crystal & system & functional & remark & Ga 1s binding energy shift in the initial-state approximation, relative to the Ga mean in the pristine film [eV] & initial-state contribution to the Ga 1s binding energy shift, referenced to the same atom with no defect present [eV] \\
\hline
amorphous InGaZnO4 of low density (5.24 g/cm³) & Ga atom (bonded to 4 O; 3.76 Å from the defect) at an O vacancy holding one H (charge +1; as H on metal; the missing O was bonded to 1 In and 2 Zn; nearest metals Zn at 1.8 Å, In at 2.2 Å, Zn at 2.9 Å, Ga at 3.1 Å and Ga at 3.2 Å) & DFT-r2SCAN & not checked against measurements; a learned potential made the glass; without the cell's charged background, about 0.2 eV higher per unit of positive charge; with the core hole its sign may differ & 0.14 & -0.01 \\